DFT results

With v2-sregTM, we obtain for CsCl-type strontium monosulfide (under 3 GPa) a harmonic average of the effective mass of holes over crystal directions of 0.430 m_e.

Calculations on CdHfO3 (R-3) with r2SCAN (remark: doubtful) yield a harmonic average of the effective mass of holes over crystal directions of 1.935 m_e.